DFT results

At the one-shot HSE06 on r2SCAN+rVV10 orbitals and geometries level, a free-standing (011) slab of polar orthorhombic (Pca21) Hf$_{0.5}$Zr$_{0.5}$O$_{2}$ with 8 cation layers (spontaneous polarization along c, Hf/Zr/Hf/Zr plane sequence, 3 H$_{2}$O/37 Å² adsorbed on each face, 1 H⁺/37 Å² shifted from the + face to the − face) (remark: not checked against measurements; some molecules are loosely bound and turn easily; sensitive to the arrangement of H; the k-mesh can miss a band edge) shows an ionisation energy (polarization's negative face) of 7.44 eV, an electron affinity (polarization's positive face) of 0.91 eV and an electron affinity (polarization's negative face) of 1.56 eV.